With r2SCAN on r2SCAN+rVV10 geometries, we obtain for a surface Ti atom (bonded to 5 O, and to O of the adsorbate; 0.7 Å below the adsorbate-free surface's top heavy atom) beside intact adsorbed SiMe3(OMe) on bare anatase-phase TiO2 (101) substrate (θ = 0.86 nm⁻²) (remark: less sure, as electrons probably drifted into a level that the hole pulls down) a final-state Bader charge of Ti, including the core-hole charge of 2.10 e.